[r²SCAN+rVV10] otherwise H-passivated Si(001)-(2×1) surface, band of the rock of SiH3 bonded to Ge (2 modes per cell) at the reacting site after the step SiH3Cl(g) → SiH3* + Cl* (at neighbouring atoms of two dimers in one row (bare Ge and bare Ge)), simulation cell of 2.4 nm² (remark: not checked against measurements; this method's intensities are noisy on Si and Ge, and weak ones by twofold or more; the product may have lower forms): infrared intensity (per cell, field normal to the surface) = 1.5 km/mol
[r²SCAN+rVV10] SiO2(101) (α-cristobalite, 4.9 single silanols/nm²), band of the rock of CH3 bonded to N (mixed with the antisymmetric deformation of CH3 bonded to N; the highest in wavenumber of 3 such; 2 modes per cell) at the reacting site before the step O-Hf(C5H5)(NMe2)2* → O-HfH(C5H5)(NMe2)* + MeN=CH2 (earlier: HfCp(NMe2)3 binds at O-H and loses NMe2 as HNMe2), simulation cell of 1.6 nm² (remark: not checked against measurements): infrared intensity (per cell, field normal to the surface) = 2.3 km/mol